- MgS [P63mc, no. 186]: PET-OMat-S+D3(BJ) (machine-learned potential) ΔE relative to P42/mnm -33.01 meV/atom